Computed values

freestanding ZrO$_{2}$ membrane with (001) faces and 6 cation layers, derived from the polar oIII polymorph (Pca2_1), polar axis: c, biaxial strain: +3%, adsorbates: none, face labels: by as-cut polarization
functional: HSE06 on r²SCAN+rVV10 geometries
remark: not checked against measurements; the film left that phase as it relaxed, and what it became depends on the search
surface excess energy per unit area, averaged over both sides and referenced to the equally strained crystal: 1.146 J/m2
energy with respect to strain-free monoclinic bulk (P21/c): 481.1 meV per cation
vacuum level of the positively polarized surface relative to the negatively polarized surface: -0.01 eV

AlHCl$_{2}$* on γ-TiAl(110) with Al termination
functional: rev-vdW-DF2
remark: this method missed its lab check on binding energies
G$_{ads}$ (harmonic), 10 Pa, 200 °C: -0.65 eV
G$_{ads}$ (harmonic), 10 Pa, 300 °C: -0.38 eV
G$_{ads}$ (harmonic), 10 Pa, 400 °C: -0.13 eV

Al(CH$_{3}$CH(CH$_{2}$)CH$_{3}$)2Cl → Al(CH$_{3}$CH(CH$_{2}$)CH$_{3}$)Cl + CH$_{3}$CH(CH$_{2}$)CH$_{3}$ (all species adsorbed, IrAl(110), Al/Ir termination)
functional: optB88-vdW//rev-vdW-DF2
remark: the same calculation in rev-vdW-DF2 missed its lab check
saddle-point energy with respect to the gaseous reactant: -1.68 eV

amorphous TiO$_{2}$ surface bearing 4.1 OH groups per nm², reaction O-H* + Ru(chd)(CO)3 → O-Ru(CO)3(chd·H)* (Ru(chd)(CO)3 = tricarbonyl(1,3-cyclohexadiene)ruthenium), 1.46 nm² supercell
functional: r²SCAN+rVV10
remark: not checked against measurements; one patch of a glass that a learned potential made
reaction energy with the products still adsorbed, referenced to the separated reactants: -0.99 eV

amorphous InGaZnO4, O atom (bonded to 2 In, 1 Ga and 1 Zn; 2.80 Å from the defect) at an O vacancy holding one H (charge +1; as H on metal; the missing O was bonded to 3 In and 1 Ga; nearest metals Ga at 1.9 Å, In at 2.2 Å, In at 2.4 Å, In at 2.6 Å and Ga at 3.6 Å)
functional: HSE06 on r²SCAN geometries
remark: such values missed their lab check; a learned potential made the glass
oxygen-17 quadrupolar coupling C_Q: 4.72 MHz

HfCl4 adsorbed on amorphous SiO2 with 4.1 Si-CH3 per nm², coverage 0.69 per nm², reacted: split into HfCl3 (on O) and Cl (on Si), 1 Hf-Cl bond opened
functional: RPBE-D3//r²SCAN+rVV10
remark: not checked against measurements; one small patch, and a learned potential made the glass; other products may be lower
reactive adsorption energy from the gas (negative if exothermic): -1.48 eV

CaMgPb (space group Pnma), relaxed using the r2SCAN functional, b the shortest axis and c the longest
functional: HSE06
remark: its Fermi surface is small, so slight doping could change this greatly
Fermi velocity averaged over the Fermi surface: 2.86 ×10⁵ m/s

bare TiN(100), MoCl5 adsorbed on a full inhibitor layer of pyridine (bound by pyridine → C5H4N* + ½ H2; 4.5 per nm²), less one molecule per cell,, 1.78 nm² cell
functional: r²SCAN+rVV10
shortest distance from the molecule's Mo to an inhibitor's C: 2.62 Å
shortest Cl–Ti distance between the molecule and the surface (Cl in the molecule, Ti in the surface): 2.44 Å
precursor Mo height above the top non-hydrogen atom of the undisturbed layer: -0.3 Å
q$_{Bader}$ of the adsorbed molecule: -1.55 e

gas-phase abstraction Pt(CH3)2(cod) + OH → Pt(cyclo[CH2CH2CHCHCH2CHCHCH])(CH3)2 + H2O, cod: 1,5-cyclooctadiene
functional: PW6B95-D3(BJ)//ωB97X-D3(BJ)
remark: the same calculation in ωB97M-V missed its lab check on transition metals' reaction enthalpies
298 K reaction enthalpy: -123.1 kJ mol⁻¹

SnO2 (P42/mnm) with Bi on 6.25% of the Sn sites (1.7×10²¹ cm⁻³), periodic array of neutral dopants, at the undoped r2SCAN lattice, no spin-orbit coupling
functional: LAK on r²SCAN geometries
remark: not checked against measurements; its carriers are neither clearly free nor bound
computed average majority-spin in-gap impurity band energy relative to the VBM: 1.45 eV
computed lower edge of the majority-spin in-gap impurity band relative to the VBM: 0.97 eV
computed energy from the top of the valence band to the top of the majority-spin impurity band within the bandgap: 1.59 eV
occupancy of the majority-spin in-gap impurity band: 99 %
Bi site-projected character of the majority-spin impurity band (IB) within the bandgap: 31 %
in-gap IB weight on the NN atoms of Bi (majority spin, ↑): 49 %

gas-phase reaction Li(OiPr) → LiH + Me2CO
functional: transition-state theory on CCSD(T)//ωB97M-V
remark: not checked against measurements; the saddle lies below the separated products
base-10 logarithm of the high-pressure limiting rate constant (in s⁻¹) at 200 °C: -4.2
base-10 logarithm of the high-pressure limiting rate constant (in s⁻¹) at 300 °C: -0.4
base-10 logarithm of the high-pressure limiting rate constant (in s⁻¹) at 400 °C: 2.2

amorphous 2:1:1 indium-gallium-zinc oxide, H atom (neighbours In at 1.74 Å (which has 4 O); nearest O at 2.55 and 2.84 Å) at an O vacancy holding one H (charge -1; as H on metal; the missing O was bonded to 2 In and 1 Ga; nearest metals Ga at 1.5 Å, In at 1.7 Å, In at 2.3 Å, Ga at 3.8 Å and In at 3.9 Å)
functional: HSE06 on r²SCAN geometries
remark: such values missed their lab check, which had only other elements; a learned potential made the glass; metals trap two of the electrons, and in HSE06 such forms are almost never as stable as charge +1
NQCC C_Q for ²H: 0.057 MHz
EFG tensor asymmetry: 0.10